1. Hf0.381Pt0.619Se2 [P-3m1], random alloy: r²SCAN+rVV10 mean Pt–Se NN distance 2.53 Å, mean Hf–Se NN distance 2.67 Å
2. Mo3Si0.75Ga0.25 [Pm-3n], random alloy: r²SCAN mean Mo–Si NN distance 2.73 Å, mean Mo–Ga NN distance 2.75 Å
3. Y0.508Sc0.492N [Fm-3m], random alloy: r²SCAN mean Sc–N NN distance 2.32 Å, mean Y–N NN distance 2.39 Å
4. AgSc0.767Al0.233O2 [R-3m], random alloy: r²SCAN mean Al–O NN distance 1.95 Å, mean Sc–O NN distance 2.11 Å
5. AlAs0.745Sb0.255 [F-43m], random alloy: r²SCAN+rVV10 mean Al–Sb NN distance 2.62 Å, mean Al–As NN distance 2.47 Å
6. Fe0.5Ni0.5Ta2O6 [P42/mnm], random alloy: r²SCAN+U mean Ni–O NN distance 2.09 Å, mean Fe–O NN distance 2.14 Å
7. Zn0.367Mg0.633SiAs2 [I-42d], random alloy: r²SCAN mean Mg–As NN distance 2.59 Å, mean Zn–As NN distance 2.49 Å
8. Ti5Si1.5Ga1.5 [P63/mcm], random alloy: r²SCAN mean Ti–Si NN distance 2.67 Å, mean Ti–Ga NN distance 2.70 Å, average Si–Si nearest-neighbor distance 3.10 Å, mean Si–Ga NN distance 3.07 Å, average Ga–Ga nearest-neighbor distance 3.05 Å
9. Zn0.25Mn0.75Pd [P4/mmm], random alloy: r²SCAN average Mn–Mn nearest-neighbor distance 2.85 Å, mean Mn–Zn NN distance 2.87 Å, mean Mn–Pd NN distance 2.70 Å, average Zn–Zn nearest-neighbor distance 2.89 Å, mean Zn–Pd NN distance 2.68 Å
10. Sr0.875Ca0.125V4O9 [P4/n], random alloy: r²SCAN+U mean Ca–O NN distance 2.47 Å, mean Sr–O NN distance 2.57 Å
11. Pb0.738Ti0.262O2 [P42/mnm], random alloy: r²SCAN mean Pb–O NN distance 2.17 Å, mean Ti–O NN distance 2.00 Å
12. Co2Mn0.25Ti0.75Sn [Fm-3m], random alloy: r²SCAN mean Co–Mn NN distance 2.63 Å, mean Co–Ti NN distance 2.61 Å
13. CuTiCoS4 [Fd-3m], random alloy: r²SCAN mean Ti–S NN distance 2.43 Å, mean Co–S NN distance 2.30 Å
14. CuBSSe [I-42d], random alloy: r²SCAN mean B–S NN distance 1.96 Å, mean B–Se NN distance 2.08 Å
15. VP0.25Mo0.75O5 [P4/n], random alloy: r²SCAN+U+rVV10 mean Mo–O NN distance 1.76 Å, mean P–O NN distance 1.54 Å
16. NbSeS [P63/mmc], random alloy: r²SCAN+rVV10 mean Nb–Se NN distance 2.61 Å, mean Nb–S NN distance 2.48 Å
17. WO0.744S1.256 [R3m], random alloy: r²SCAN+rVV10 mean W–S NN distance 2.40 Å, mean W–O NN distance 2.06 Å
18. LaPt0.75Cu0.25Ge2 [Cmcm], random alloy: r²SCAN mean Cu–Ge NN distance 2.48 Å, mean Pt–Ge NN distance 2.52 Å
19. Cu2CdSiSe2.5S1.5 [Pmn21], random alloy: r²SCAN mean Cu–Se NN distance 2.42 Å, mean Cu–S NN distance 2.30 Å, mean Cd–Se NN distance 2.65 Å, mean Cd–S NN distance 2.58 Å, mean Si–Se NN distance 2.29 Å, mean Si–S NN distance 2.16 Å
20. Fe0.75Ni0.25CO3 [R-3c], random alloy: r²SCAN+U mean Ni–O NN distance 2.09 Å, mean Fe–O NN distance 2.14 Å
21. CuGa0.625B0.375Se2 [I-42d], random alloy: r²SCAN mean Ga–Se NN distance 2.42 Å, mean B–Se NN distance 2.12 Å
22. NbP0.5V0.5O5 [Pnma], random alloy: r²SCAN mean V–O NN distance 1.70 Å, mean P–O NN distance 1.53 Å